DFT-r2SCAN gives Ca3MgGa [Pm-3m] a 400–700 nm absorption cross section per volume of a sphere in water in the small-particle limit of 34 μm²/μm³ and a 700–1350 nm absorption cross section per volume of a sphere in water in the small-particle limit of 5.9 μm²/μm³.
DFT-r2SCAN predicts that rhombohedral BaCd$_{2}$(AsO$_{4}$)$_{2}$ [R-3, no. 148] has an electric field gradient V$_{zz}$ at As of -7.41 ×10²¹ V/m², an EFG asymmetry parameter η at the As site of 0.00, a size of the As NMR quadrupolar coupling C$_{Q}$ of 55.7 MHz and a highest As NQR frequency of 27.9 MHz.
r2SCAN+U predicts that monoclinic ZnCoP$_{2}$O$_{7}$ [P2$_{1}$/c, no. 14] has an elastic stiffness constant C$_{11}$ of 246 GPa, an elastic stiffness constant C$_{12}$ of 109 GPa, an elastic stiffness constant C$_{13}$ of 82.7 GPa, an elastic stiffness constant C$_{22}$ of 209 GPa, an elastic stiffness constant C$_{23}$ of 85.6 GPa and an elastic stiffness constant C$_{33}$ of 180 GPa.
DFT-r2SCAN gives orthorhombic Mg$_{6}$Rh$_{5}$Ir [Immm, no. 71] an electronic DOS at the Fermi energy of 0.48 per eV per atom.